When Ru(dmbd)(CO)3 adsorbed on Ru(0001) precovered with 7.5 NH per nm² (1.59 nm² cell, dmbd: 2,3-dimethylbutadiene) is calculated with r2SCAN+rVV10//rev-vdW-DF2 (remark: the same calculation in rev-vdW-DF2 missed its lab check on clean surfaces; a ligand is bound by another atom than usual; an adsorbed state may be short-lived), the change in E_ads with respect to the pristine surface (positive = less strongly bound) is 0.74 eV. We ran rev-vdW-DF2 on H2 adsorbed on ethylbenzene-precovered Mo(110) (2.3 PhEt/nm²) (1.75 nm² cell, PhEt: ethylbenzene) (remark: this method missed its lab check on clean surfaces; it may split as it lands; the clean surface's cell may differ in width) and found that its change in E_ads with respect to the pristine surface (positive = less strongly bound) is -0.02 eV.